DFT results

crystal, symmetry, case, functional, remark, result
orthorhombic GaBa2AsP(100) surface, Pmmn, 6.4 Å thin film, r2SCAN meta-GGA, -, theoretical E_gap 0.00 eV
tetragonal Pd4Sr2GeAs3, P-4m2, "V_Pd⁰ (site 1 of 3), pure-element reservoirs, 30-atom supercell", AM05, doubtful: it includes the strain energy of another functional's geometry, energy of formation 1.23 eV
Ca2FeIrO6, C2/m, "Sn substituting for Ir, 1 in 4", r2SCAN meta-GGA, not the ground state; doubtful, lattice parameter a 9.427 angstrom; unit-cell edge length b 5.473 angstrom; lattice parameter c 5.498 angstrom; mean dopant-site bond length (CN = 6) 2.040 angstrom; volumetric strain based on volume per atom 1.353 %
tetragonal Mo3Ta5, I4mm, "Zr_Ta (site 1 of 4), substitution level 1/20", GGA-PBEsol, -, substitutional energy 0.57 eV
monoclinic Nb5Ta3P8, Cm, "P_Nb⁰ (site 2 of 5), supercell size: 32 atoms", HSE06 hybrid DFT, -, density of states within about 0.4 eV of the Fermi energy 0.249 states/eV per atom
Hf3Si, I4/mmm, "neutral Hf vacancy (site 2 of 2), 36-atom cell, Hf-rich", r2SCAN meta-GGA, doubtful, energy of formation 1.23 eV
orthorhombic Mo2Si3C5(010) surface, Imm2, 15.3 Å thin film, HSE12s, -, theoretical E_gap 0.00 eV
hexagonal Au4LaBa(11-20) surface, P6/mmm, 4.8 Å thin film, HSE06 hybrid DFT, -, theoretical E_gap 0.00 eV
orthorhombic BiLa3O7, Cmcm, -, GGA-PBEsol, -, theoretical max. energy gap near E_F 1.329 eV; theoretical energy gap between occupied and unoccupied states 1.329 eV
orthorhombic MoHfN2, Pnma, -, HSE06 hybrid DFT, -, theoretical E_gap 0.00 eV
trigonal NbTaN, P-3m1, -, r2SCAN meta-GGA, -, lattice parameter a 3.097 angstrom; lattice parameter c 9.750 angstrom
CoC4N2H4Cl2, -, "neutral C-on-Cl antisite in a sheet, 26-atom cell", GGA-PBEsol, doubtful, ionisation energy 4.36 eV
orthorhombic Ru3B(110) surface, Cmcm, 8.0 Å thin film, r2SCAN+D3(BJ)-ATM+SOC, -, vacuum work function 4.39 eV
Sr3Ca3As4P2, P-62m, -, MACE-MPA-0 (machine-learned potential), -, K_0 47 GPa
rhombohedral Na2KSbCl6, R3, "K_i⁰, pure-element reservoirs, 30-atom supercell", PET-OMat-S (machine-learned potential), -, energy of formation -1.02 eV
SiN2, Pa-3, "(001) surface, 11.1 Å film", r2SCAN meta-GGA, -, electron affinity χ 2.25 eV
hexagonal Fe3CrNb2, P6_3/mmc, -, GGA-PBEsol, -, formation energy from the elements -0.17 eV per atom
monoclinic Sn4CuAu2(001) surface, C2/m, 5.9 Å thin film, GGA-PBEsol, doubtful, vacuum work function 4.26 eV
triclinic Ag2PtSr5, P-1, "Co_Pt, substitution level 1/4", r2SCAN meta-GGA, -, density of states within about 0.4 eV of the Fermi energy 0.667 states/eV per atom
monoclinic Au3O4, P2_1/c, "Pt_Au (site 2 of 2), substitution level 1/12", MACE-MPA-0 (machine-learned potential), -, substitutional energy -0.68 eV
monoclinic GaIn5P3As3, Cm, "V_As⁰ (site 2 of 3), supercell size: 36 atoms", LC-ωPBE, doubtful, theoretical max. energy gap near E_F 4.109 eV; theoretical energy gap between occupied and unoccupied states 4.109 eV; total magnetic moment per cell 1 μ_B
orthorhombic In2PAs, Pmc2_1, "Ga_In (site 2 of 2), substitution level 1/16", r2SCAN meta-GGA, -, lattice parameter a 4.217 angstrom; unit-cell edge length b 7.305 angstrom; lattice parameter c 6.926 angstrom; mean dopant-site bond length (CN = 4) 2.437 angstrom; volumetric strain based on volume per atom -1.427 %
tetragonal AgZr4Hf, P4/mmm, -, r2SCAN+rVV10, -, density of states within about 0.2 eV of the Fermi energy 1.042 states/eV per atom
Pd3AuCu, C2/c, "(001) surface, 8.9 Å film", DFT-LDA, doubtful: it includes the strain energy of another functional's geometry, surface energy γ 1.70 J/m^2